Calculated properties

Compound	Space group	Theory	Calculated band gap [eV]
In6Ba	Cmcm	r2SCAN	0.00
Ba8As3NI4	R-3m	r²SCAN+rVV10	1.22
glaserite-type V2YbK3O8	-	HSE06	4.81
C6H14O6	P21	HSE06	7.11